When orthorhombic RbPaNpO₆ (No. 74) is calculated with r²SCAN, the me* along b is 1.6 m₀, the effective mass of electrons along the crystallographic c axis is 26 m₀ and the electron effective mass along a is 30 m₀.
We ran r2SCAN+U on monoclinic Zn₂CrSbO₆ (No. 11) and found that its ratio of bulk modulus to shear modulus is 2.07, its longitudinal sound velocity vL is 7.15 km s⁻¹, its transverse sound velocity is 3.87 km s⁻¹, its average speed of sound is 4.32 km s⁻¹, its θD is 593 K and its κL,min is 1.8 W m⁻¹ K⁻¹.
When cubic Sc₁₂Ni₆Pt (No. 204) is calculated with r²SCAN, the bulk modulus B0 is 88 GPa.
We ran r²SCAN on orthorhombic MgCuAl (No. 69) and found that its interband contribution to ε2 at 3 eV is 12 and its interband contribution to ε2 at 5 eV is 3.8.
We ran r2SCAN+rVV10 on monoclinic C₆H₈O₅ (No. 13) and found that its energy offset between the first and second valence bands is 0.00 eV.
We ran HSE06 on MnC5O5I (Cmcm) and found that its computed minimum vertical gap between the valence and conduction bands is 3.84 eV, its bandgap calculated with spin–orbit coupling (SOC) is 3.51 eV and its computed SOC-corrected minimum direct gap is 3.57 eV.
When Rb2HoTmSe4 (P2/m) is calculated with r2SCAN+rVV10, the V/N is 29.4 Å³/atom.
We ran r2SCAN with spin–orbit coupling on tetragonal CsKCa₂Sb₂ (No. 99) and found that its spin-splitting energy ΔE (VB) is 52 meV, its valence-band spin-splitting strength αv is 0.28 eV Å and its spin splitting ΔCB is 0.00 meV.